Simulation summary

| crystal | space group | system | functional | remark | result |
|---|---|---|---|---|---|
| HfSn<sub>3</sub>O<sub>8</sub> | #65 | - | HSEsol | - | theoretical maximum bandgap in the neighbourhood of the Fermi energy 3.215 eV; theoretical energy gap between occupied and unoccupied states 3.215 eV |
| RuIrNiSi6 | Imm2 | (100) surface, 3.9 Å film | GGA-PBE | doubtful: it includes the strain energy of another functional's geometry | surface energy γ 1.30 J/m^2 |